Calculated properties

| formula | space group | theory | mean bond length between the Sc site and its 3 nearest neighbours [Å] |
|---|---|---|---|
| Sc2H2O2SeS | Pm | r2SCAN meta-GGA | 2.202 |